Calculated properties

crystal  space group  case  method  result
HfCu2Si2  I4/mmm  Zn substituting for Si, 1 in 10  r2SCAN+SOC  substitution energy E_sub -0.11 eV
Zr5P2S4  R-3m, no. 166  -  r2SCAN-L  electronic density of states near the Fermi level (within about 0.4 eV) 0.376 states/eV per atom
MgTaRh2(1 1 0) slab  P4/mmm, no. 123  8.6 Å thick film  HSE06  calculated band gap 0.00 eV
Ti6Nb3FeCo2  Cmmm, no. 65  -  PBEsol  mean bond length at the Fe site for 8-fold coordination 2.550 Å